Computed values

thermal ALD cycle Pt(CH₃)₂(CO)₂ / purge / (CH₃)₃CNH₂ / purge for Pt on Pt(111), doses: 10 Pa for 2 s then 100 Pa for 10 s, with 5 s purges / a mean-field microkinetic model on optB88-vdW//rev-vdW-DF2 (worse than guessing on published processes) (remark: this model missed its lab check; the model has no sink for the precursor's carbon, so any that stays limits growth; no growth of Pt, with solid C favoured; that may be false, as this functional puts deposition too far uphill) / net GPC (Pt, 100 °C) 0.083 atoms/nm²
amorphous In-Ga-O with In:Ga = 1:2, In atom (bonded to 6 O; 3.71 Å from the defect) at interstitial H (charge +1; as a hydroxyl; nearest metals Ga at 2.3 Å, In at 2.4 Å, In at 2.6 Å, Ga at 2.7 Å and In at 2.9 Å) / HSE06 on r²SCAN geometries (remark: such values missed their lab check, which had only other elements; a learned potential made the glass) / quadrupole coupling constant C_Q of ¹¹⁵In 200 MHz
gas-phase proton-transfer reaction Si(CH₃)₄ + CH₃CH₂OH → Si(CH₃)₃(OCH₂CH₃) + CH₄ / ωB97X-D3(BJ) / ΔS‡ (298 K, 1 bar, singlet path, vs. separated reactants) -152.2 J/(mol K) / ΔZPVE from the separated reactants to the singlet TS -3.9 kJ/mol
GaAs(110) with 1 ML OH atop surface Ga and 1 ML H atop surface As (one per site), band of the Ga-O stretch of O bonded to Ga and Mo (mixed with the skeletal bend at Mo bonded to Cl and three O; one mode per cell) at the reacting site after the step O-H* + MoO2Cl2 → O-MoO2Cl* + HCl, supercell cross-section 1.4 nm² / r²SCAN+rVV10 (remark: the product may have lower forms) / harmonic vibrational wavenumber ν̃ 363 cm⁻¹ / harmonic band position after H → D exchange 364 cm⁻¹
reaction RuCp2* → Ru(cyclo[CCHCHCHCH])(Cp)* + H* on Ru(10-15) precovered with 11.8 H per nm², cell cross-section 1.69 nm^2 / harmonic transition-state theory on optB88-vdW//rev-vdW-DF2 (remark: the same calculation in rev-vdW-DF2 missed its lab check on clean surfaces' barriers; an adsorbate's ring lies on the surface, and has nearly left its metal; may be too fast, as any rise to the separated fragments isn't counted) / log₁₀ of the forward rate constant kf (s⁻¹) at 200 °C 8.6 / log₁₀ of the forward rate constant kf (s⁻¹) at 300 °C 9.4 / log₁₀ of the forward rate constant kf (s⁻¹) at 400 °C 10.0
amorphous Ga-Zn oxide (Ga:Zn = 1:2), Zn atom (bonded to 4 O; 3.07 Å from the defect) at an O vacancy with one H 2.4 Å away (charge -1; as H on metal; the missing O was bonded to 1 Ga and 3 Zn; the metals nearest to the vacant site are Zn at 1.6 Å, Ga at 1.8 Å, Zn at 2.0 Å, Zn at 2.5 Å and Zn at 3.5 Å) / r2SCAN (remark: not checked against measurements; a learned potential made the glass; metals trap two of the electrons, and in HSE06 such forms are almost never as stable as charge +1; without the cell's charged background, about 0.2 eV higher per unit of positive charge; with the core hole its sign may differ) / initial-state chemical shift of the Zn 1s binding energy from its mean in the defect-free film -0.35 eV / initial-state Zn 1s core-level binding energy shift relative to the same atom in the defect-free structure -0.16 eV
Mn substituted for one Ti atom 2.2 Å below the TiN(100) surface / BEEF-vdW on rescaled rev-vdW-DF2 geometries (remark: the same calculation in rev-vdW-DF2 missed its lab check on pure metals) / energy of substituting a free manganese atom for titanium, with the removed atom going to solid titanium -0.36 eV / segregation energy E_seg with respect to the same type of site at a depth of 4.2 Å (negative if this site is favoured) -0.20 eV
p(2×2) asymmetric-dimer reconstruction of clean Si(100), C atom (in C4H10N; bonded to 2 H, N and C; one of 2 alike) of reacted SiH2(NEt2)2 (split into C4H12NSi (on Si) and C4H10N (on Si)), at a coverage of 0.42/nm² / r²SCAN+rVV10 (remark: other products may be lower) / length of the C–H bond 1.10 Å / length of the C–N bond 1.46 Å / bond length d(C-C) 1.52 Å / perpendicular height above the outermost heavy atom of the adsorbate-free substrate 2.6 Å
Cu₂O(111) (clean surface), surface Cu atom (bonded to 2 O, and to Cl of the adsorbate; 0.5 Å below the adsorbate-free surface's top heavy atom) beside reacted Si2Cl6 (split into Cl4Si2 (on Cu and O) and 2 × Cl (on Cu)), at a coverage of 0.81/nm² / r²SCAN ΔSCF on r²SCAN+rVV10 geometries (remark: its lab check passed, but had no case like this; another termination may be more stable; the surface is metastable, as it has a lower form; its calibration, in a metal, may not carry over; other products may be lower; less sure, as electrons probably drifted into a level that the hole pulls down; less sure for a transition metal in a compound) / Cu 2p3/2 binding energy (referenced to the vacuum level of the adsorbate-free surface, calibrated to one measured line) 936.91 eV
amorphous Ga-Zn-O with Ga:Zn = 1:1, O atom (bonded to 2 Ga and 1 Zn; to 1 Ga and 3 Zn without the defect; 1.56 Å from the defect) at an O vacancy (charge +2; the missing O was bonded to 2 Ga and 1 Zn; nearest metals Ga at 1.6 Å, Ga at 2.0 Å, Zn at 2.0 Å, Zn at 3.0 Å and Zn at 3.4 Å) / LAK on r²SCAN geometries (remark: such values missed their lab check; a learned potential made the glass; includes a lasting rearrangement of the glass) / ¹⁷O quadrupole coupling C_Q (eQV_zz/h) 4.86 MHz
amorphous InGaZnO_x (In/Ga/Zn molar ratio 3/2/1), O atom (bonded to 3 In; 2.99 Å from the defect) at an O vacancy (charge +2; the missing O was bonded to 4 In; nearest metals In at 2.3 Å, In at 2.5 Å, In at 2.6 Å, In at 2.9 Å and In at 3.2 Å) / r2SCAN (remark: such values missed their lab check; a learned potential made the glass; the sign means little, as η is near 1) / ¹⁷O quadrupole coupling C_Q (eQV_zz/h) 5.03 MHz / asymmetry ηQ of the quadrupole coupling tensor 0.94
reaction Ir(CH2CHCHCH2)(Cp)* → Ir(CH2CHCCH2)(Cp)* + H* on Ir(211) precovered with 5.5 H per nm², cell cross-section 1.82 nm^2 / harmonic transition-state theory on optB88-vdW//rev-vdW-DF2 (remark: the same calculation in rev-vdW-DF2 missed its lab check on clean surfaces' barriers; may be too fast, as any rise to the separated fragments isn't counted) / log₁₀ of the forward rate constant kf (s⁻¹) at 200 °C 4.6 / log₁₀ of the forward rate constant kf (s⁻¹) at 300 °C 6.1 / log₁₀ of the forward rate constant kf (s⁻¹) at 400 °C 7.2 / log10(reaction probability per collision from the gas) at 300 °C, site blocking by the layer ignored 0.0
4H-SiC (space group P63mc), Si on C's site next to interstitial C, 4H polytype, charge +1, spin 1/2, on the quasi-cubic site of C, about Cs symmetry, nucleus: C with 4 Si at 1.82 to 1.87 Å, 2.7 Å from the atom with the most spin, mean of 2 alike / PBEsol on HSE06 geometries (remark: this charge is never the stable one) / carbon-13 contact hyperfine coupling 13.2 MHz / axial component b of the carbon-13 hyperfine tensor (A∥ = a + 2b) 1.70 MHz / integrated spin magnetization in the atom's Voronoi volume 0.017 electrons
bare hexagonal La₂O₃(0001) surface, C atom (in CHO2; bonded to H and 2 O) of reacted HCOOH (split into CHO2 (on La) and H (on O)), at a coverage of 0.83/nm² / r²SCAN ΔSCF on r²SCAN+rVV10 geometries (remark: its lab check passed, but had no case like this; other products may be lower; a little less sure, as it converged slowly) / C 1s binding energy (referenced to the vacuum level of the adsorbate-free surface, calibrated to one measured line) 293.03 eV
amorphous Ga-Zn-O with Ga:Zn = 5:1, Zn atom (bonded to 4 O at 1.92 to 2.30 Å), pristine structure from quench run 5 / r2SCAN (remark: such values missed their lab check; a learned potential made the glass; the sign means little, as η is near 1) / QCC C_Q for Zn-67 -26.0 MHz / asymmetry ηQ of the quadrupole coupling tensor 1
(001) surface of SnF₄, reaction Sn* + 4 F* + 2 SiI4(g) → Sn vacancy + SnF2I2(g) + 2 SiFI3(g) at a top Sn atom (originally bonded to 6 F), 1.65 nm^2 surface supercell / rev-vdW-DF2//r²SCAN+rVV10 (remark: r2SCAN+rVV10 missed its lab check on which materials etch) / total reaction energy per atom removed 0.87 eV